Calculated properties

1. VO2F (No. 15), (10-1) face: r2SCAN+U+rVV10 surface formation energy 0.27 J/m²
2. Ru7Ti6Sc (No. 148), (07-72) face: DFT (r2SCAN) surface formation energy 2.87 J/m²
3. Sb15IF48 (No. 8), (310) face: r2SCAN+rVV10 (remark: perhaps lowered by a distortion) surface formation energy 0.29 J/m²
4. Zr3B2CS2 (No. 156), (0001) face: DFT (r2SCAN) surface formation energy 0.05 J/m²
5. CoMn3 (No. 123), (111) face: DFT (r2SCAN) surface formation energy 1.94 J/m²
6. Ti4Cu3Te8 (No. 164), (02-21) face: DFT (r2SCAN) surface formation energy 0.22 J/m²
7. GaLa3O (No. 221), (100) face: DFT (r2SCAN) surface formation energy 0.85 J/m²
8. AlGa8Ag16B7O32 (No. 82), (101) face: DFT (r2SCAN) surface formation energy 0.56 J/m²
9. Ni6Ge2B (No. 189), (30-31) face, spin polarization neglected: DFT (r2SCAN) surface formation energy 1.93 J/m²
10. tetragonal tungsten bronze Ta5Ba3O15, (001) face: DFT (r2SCAN) surface formation energy 1.19 J/m²
11. InNi2Hf2Sb (No. 122), (101) face, spin polarization neglected: DFT (r2SCAN) surface formation energy 2.02 J/m²
12. AlCoMo4Ti2 (No. 166), (02-21) face: DFT (r2SCAN) surface formation energy 2.73 J/m²
13. LiSn2Te3 (P4/mmm), (001) surface: r2SCAN+rVV10 surface formation energy 0.27 J/m²
14. Al3Ir2Er (No. 191), (11-21) face: DFT (r2SCAN) surface formation energy 1.73 J/m²
15. YbCN2 (No. 166), (10-17) face: DFT (r2SCAN) (remark: perhaps lowered by a distortion) surface formation energy 1.27 J/m²
16. Ta6UPtLa8O32 (No. 1), (100) face: DFT (r2SCAN) surface formation energy 1.05 J/m²